Calculated properties

Compound	System	Theory	Remark	Result
V_O in a-In-Ga-Zn-O (In:Ga:Zn = 2:1:2)	EF − E_CBM = 0, Δμ = 0 with respect to ½O2	HISS	a learned potential made the glass; not checked against measurements	standard deviation over sites of the formation energy (charge +2) 0.64 eV
V_O in amorphous In-Sb-O (In:Sb = 5:1 at. ratio)	EF − E_CBM = 0, Δμ = 0 with respect to ½O2	HSE06 hybrid DFT	a learned potential made the glass; not checked against measurements; some of its traps are shallow in r2SCAN, and may ionise in a larger cell; at some sites another trap is over 1 eV lower	standard deviation over sites of the formation energy (charge 0) 0.46 eV
H interstitial in 3:1:2 (In:Si:Zn) amorphous In-Si-Zn oxide	EF − E_CBM = 0, Δμ = 0 with respect to ½H2	HISS	a learned potential made the glass; not checked against measurements; some of its traps are shallow in r2SCAN, and may ionise in a larger cell	standard deviation over sites of the formation energy (charge -1) 0.46 eV
a-SnO2:H_i	EF − E_CBM = 0, Δμ = 0 with respect to ½H2	r2SCAN meta-GGA	a learned potential made the glass; not checked against measurements; some of its traps are shallow in r2SCAN, and may ionise in a larger cell	standard deviation over sites of the formation energy (charge -1) 0.44 eV
O vacancy capturing one H in amorphous In-W-O (In:W = 5:1)	EF at the CBM, chemical potentials referenced to ½O2 and ½H2	HSE06 (relaxed in HSE06)	a learned potential made the glass; not checked against measurements; single trapped electrons weren't searched, and may be lower in hybrids; some of its traps are shallow in r2SCAN, and may ionise in a larger cell	standard deviation over sites of the formation energy (charge -1) 0.46 eV
fluorine incorporated in place of oxygen in the amorphous Ga2O3 network	EF at the CBM, chemical potentials referenced to ½F2 and ½O2	HSE06 (relaxed in HSE06)	a learned potential made the glass; not checked against measurements	standard deviation over sites of the formation energy (charge +1) 0.33 eV
an O vacancy in amorphous In2O3 (in cells of 150 atoms)	Fermi level at the conduction band minimum, against ½O2	r2SCAN meta-GGA	a learned potential made the glass; not checked against measurements; some of its traps are shallow in r2SCAN, and may ionise in a larger cell	standard deviation over sites of the formation energy (charge 0) 0.54 eV
Cl on O's site in amorphous Ga-Zn oxide (Ga:Zn = 2:1)	Fermi level at the conduction band minimum, against ½Cl2 and ½O2	HISS	a learned potential made the glass; not checked against measurements	standard deviation over sites of the formation energy (charge +1) 0.58 eV